First-principles data

r2SCAN meta-GGA run on H-for-O substitution in a monoclinic HfO2(010) stack with TiN(001) electrodes on both sides, site in the monoclinic-phase HfO2 film with 3 Hf bonds, 9.9 Å from the electrode's outermost plane at interface 1, 9.4×10¹³ cm⁻² (remark: one site in one model) finished: defect charge state in electronic equilibrium with the electrode = 1 e, change in the electrode's Bader electron count caused by the defect = 0.43, net atomic charge of H from Bader analysis = -0.64 e, shortest bond distance from the H atom, to a neighboring Hf = 2.09 Å
HSE06 hybrid DFT run on interstitial O atom in a stack of amorphous SiO2 between two Ru(0001) electrodes, with 1.1 excess O atoms per nm², 9.4 Å from the electrode's outer plane at interface 1, in the amorphous SiO2, 10.5×10¹³ per cm² (remark: one site in one model; includes a false magnetism of the electrode) finished: defect charge state in electronic equilibrium with the electrode = -1 e, change in the electrode's Bader electron count caused by the defect = -0.59, shortest bond distance from the O atom, to a neighboring Si = 1.58 Å, net atomic charge of O from Bader analysis = -1.65 e
r2SCAN meta-GGA run on fluorine on oxygen's site in a stack of monoclinic ZrO2(010) sandwiched between TiN(001) electrodes with 5.5 more oxygen atoms per nm², site in the monoclinic-phase ZrO2 film with 3 Zr bonds, 10.0 Å from the electrode's outermost plane at interface 1, 9.2×10¹³ cm⁻² (remark: one site in one model) finished: defect charge state in electronic equilibrium with the electrode = 1 e, change in the electrode's Bader electron count caused by the defect = 0.36, net atomic charge of F from Bader analysis = -0.81 e, shortest bond distance from the F atom, to a neighboring Zr = 2.18 Å
HSE06 hybrid DFT run on V_O defect in the Ti3AlC(001)–m-HfO2(001)–Ti3AlC(001) sandwich, site in the monoclinic-phase HfO2 film with 3 Hf bonds, 7.5 Å from the electrode's outermost plane at interface 2, 7.5×10¹³ cm⁻² (remark: one site in one model; includes a false magnetism of the electrode) finished: defect charge state in electronic equilibrium with the electrode = 0.00 e, change in the electrode's Bader electron count caused by the defect = 0.00, shortest distance across the vacancy, Hf-Hf = 3.30 Å
LAK run on V_O defect in the TaC(001)–m-HfO2(001)–TaC(001) sandwich, site in the monoclinic-phase HfO2 film with 3 Hf bonds, 6.3 Å from the electrode's outermost plane at interface 1, 7.5×10¹³ cm⁻² (remark: one site in one model) finished: defect charge state in electronic equilibrium with the electrode = 0.00 e, change in the electrode's Bader electron count caused by the defect = -0.01
LAK run on oxygen vacancy defect in an amorphous SiO2 capacitor with top and bottom TaN(001) electrodes and 4.0 more oxygen atoms per nm², in a-SiO2, 8.0 Å from the outermost atomic plane of the electrode at interface 2, coordinated by 2 Si, 8.0×10¹³ cm⁻² (remark: one site in one model) finished: defect charge state in electronic equilibrium with the electrode = 0.00 e
HSE06 hybrid DFT run on interstitial H atom in a stack of orthorhombic Hf0.5Zr0.5O2 sandwiched between W(001) electrodes, 8.1 Å from the electrode's outer plane at interface 1, in the orthorhombic Hf0.5Zr0.5O2, 7.5×10¹³ per cm² (remark: one site in one model) finished: defect charge state in electronic equilibrium with the electrode = -1 e, change in the electrode's Bader electron count caused by the defect = -0.23, shortest bond distance from the H atom, to a neighboring Zr = 2.01 Å, net atomic charge of H from Bader analysis = -0.54 e
HSE06 hybrid DFT run on O vacancy in an Mo(110)–m-HfO2(010)–Mo(110) sandwich containing 5.6 surplus O atoms per nm², site in the monoclinic-phase HfO2 film with 3 Hf bonds, 4.5 Å from the electrode's outermost plane at interface 1, 9.4×10¹³ cm⁻² (remark: one site in one model; another charge is nearly as low) finished: defect charge state in electronic equilibrium with the electrode = 2 e, change in the electrode's Bader electron count caused by the defect = 0.95, shortest distance across the vacancy, Hf-Hf = 3.65 Å
HSE06 hybrid DFT run on F on O's site in a stack of amorphous SiO2 between TiN(001) electrodes with 1.7 more O per nm², in a-SiO2, 9.0 Å from the outermost atomic plane of the electrode at interface 1, coordinated by 2 Si, 8.6×10¹³ cm⁻² (remark: one site in one model; the defect moves or rebonds away from this site) finished: defect charge state in electronic equilibrium with the electrode = 0.00 e, change in the electrode's Bader electron count caused by the defect = 0.00, shortest bond distance from the F atom, to a neighboring Si = 1.57 Å, net atomic charge of F from Bader analysis = -0.88 e
r2SCAN meta-GGA run on an O vacancy in a stack of amorphous Al2O3 between Mo(110) electrodes, 5.7 Å from the electrode's outer plane at interface 2, in the amorphous Al2O3, at a site bonded to 2 Al, 8.9×10¹³ per cm² (remark: one site in one model) finished: defect charge state in electronic equilibrium with the electrode = 0.00 e, change in the electrode's Bader electron count caused by the defect = 0.00, shortest distance across the vacancy, Al-Al = 2.73 Å
HSE06 hybrid DFT run on La replacing Al in the TiN(001) / a-Al2O3 / TiN(001) stack, in a-Al2O3, 8.5 Å from the outermost atomic plane of the electrode at interface 1, coordinated by 4 O, 8.6×10¹³ cm⁻² (remark: one site in one model; includes another atom's leaving its site) finished: defect charge state in electronic equilibrium with the electrode = 0.00 e, change in the electrode's Bader electron count caused by the defect = -0.02, shortest bond distance from the La atom, to a neighboring O = 2.27 Å, net atomic charge of La from Bader analysis = 2.21 e
LAK run on N on the O site of o-Hf0.5Zr0.5O2 sandwiched between TiN(111) electrodes having 5.6 more O per nm², interface 1, 6.3 Å between the site and the outermost electrode plane, in o-phase Hf0.5Zr0.5O2, nearest neighbours 2 Hf and 1 Zr, 6.3·10¹³ cm⁻² (remark: one site in one model; the defect moves or rebonds away from this site; the oxide holds a little charge at the Fermi level) finished: defect charge state in electronic equilibrium with the electrode = -1 e
r2SCAN meta-GGA run on Al on Hf's site in a stack of amorphous HfO2 and amorphous SiO2 between TiN(001) electrodes with 1.7 more O per nm², 11.1 Å from the electrode's outer plane at interface 1 (with the amorphous HfO2) and 1.1 Å from the boundary between the oxides, in the amorphous HfO2, at a site bonded to 6 O, 8.6×10¹³ per cm² (remark: one site in one model) finished: defect charge state in electronic equilibrium with the electrode = -1 e, change in the electrode's Bader electron count caused by the defect = -0.41, net atomic charge of Al from Bader analysis = 2.60 e, shortest bond distance from the Al atom, to a neighboring O = 1.74 Å
HSE06 hybrid DFT run on oxygen vacancy defect in an amorphous Ta2O5 capacitor with top and bottom TiN(001) electrodes and 5.2 more oxygen atoms per nm², in a-Ta2O5, 6.2 Å from the outermost atomic plane of the electrode at interface 1, coordinated by 3 Ta, 8.6×10¹³ cm⁻² (remark: one site in one model) finished: defect charge state in electronic equilibrium with the electrode = 2 e, change in the electrode's Bader electron count caused by the defect = 0.65, shortest distance across the vacancy, Ta-Ta = 3.70 Å
LAK run on O vacancy in W(110)/a-HfO2/W(110) with Δn_O = +6.2 nm⁻², in a-HfO2, 9.6 Å from the outermost atomic plane of the electrode at interface 1, coordinated by 3 Hf, 8.8×10¹³ cm⁻² (remark: one site in one model; only metastable here) finished: defect charge state in electronic equilibrium with the electrode = 0.00 e
r2SCAN meta-GGA run on C on O's site in a stack of amorphous SiO2 between Mo(110) electrodes with 1.8 more O per nm², in a-SiO2, 9.0 Å from the outermost atomic plane of the electrode at interface 1, coordinated by 2 Si, 8.9×10¹³ cm⁻² (remark: one site in one model) finished: defect charge state in electronic equilibrium with the electrode = 0.00 e, change in the electrode's Bader electron count caused by the defect = -0.04, net atomic charge of C from Bader analysis = -1.54 e, shortest bond distance from the C atom, to a neighboring Si = 1.79 Å
HSE06 hybrid DFT run on Al_Hf substitutional defect in an Ru(0001)/amorphous HfO2/Ru(0001) metal-insulator-metal stack, in a-HfO2, 8.5 Å from the outermost atomic plane of the electrode at interface 1, coordinated by 7 O, 10.5×10¹³ cm⁻² (remark: one site in one model; the defect moves or rebonds away from this site; run without spin) finished: defect charge state in electronic equilibrium with the electrode = -1 e, change in the electrode's Bader electron count caused by the defect = -0.40, shortest bond distance from the Al atom, to a neighboring O = 1.84 Å, net atomic charge of Al from Bader analysis = 2.57 e
LAK run on extra H atom at an interstitial site in an Pt(111)/a-ZrO2/Pt(111) sandwich, 7.8 Å from the electrode's outer plane at interface 2, in the amorphous ZrO2, 9.9×10¹³ per cm² (remark: one site in one model; run without spin) finished: defect charge state in electronic equilibrium with the electrode = 1 e, change in the electrode's Bader electron count caused by the defect = 0.41, net atomic charge of H from Bader analysis = 0.61 e
r2SCAN meta-GGA run on F_O substitutional defect in the Pt(111)/m-HfO2(010)/Pt(111) heterostructure, site in the monoclinic-phase HfO2 film with 3 Hf bonds, 9.7 Å from the electrode's outermost plane at interface 1, 9.4×10¹³ cm⁻² (remark: one site in one model) finished: defect charge state in electronic equilibrium with the electrode = 1 e, change in the electrode's Bader electron count caused by the defect = 0.39, net atomic charge of F from Bader analysis = -0.81 e, shortest bond distance from the F atom, to a neighboring Hf = 2.16 Å
HSE06 hybrid DFT run on N_O substitutional defect in an Ru(0001)/amorphous Al2O3/Ru(0001) metal-insulator-metal stack, in a-Al2O3, 8.4 Å from the outermost atomic plane of the electrode at interface 1, coordinated by 3 Al, 10.5×10¹³ cm⁻² (remark: one site in one model; run without spin) finished: defect charge state in electronic equilibrium with the electrode = -1 e, change in the electrode's Bader electron count caused by the defect = -0.47, shortest bond distance from the N atom, to a neighboring Al = 1.83 Å, net atomic charge of N from Bader analysis = -2.43 e